According to LDA, a 2D form of titanium tin selenide (TiSnSe4) [P2/m, #10] (4L) has an electron work function of 5.98 eV.

At the HSE06 level, a 2D form of platinum sulfide (PtS2) [P-3m1, #164] (number of layers: 1) shows an ionization potential of 7.10 eV.

At the PBE level, a 2D form of BiSc2SbSe2Te4 shows a mean nearest-neighbour distance of 2.886 Å, a thickness t measured between outermost atomic centres of 7.074 Å, a unit-cell edge length a of 4.134 Å, a b-axis length of 7.261 Å, an average bond length from Sb to its 6 closest atoms of 3.010 Å and an average bond length from Sc to its 6 closest atoms of 2.901 Å.

According to PBEsol, a (1 0 1) slab of tetragonal BaFe2As2 [I4/mmm, #139] (film 3.7 angstroms in thickness) has a magnetic moment per atom of 0.87 μB/atom.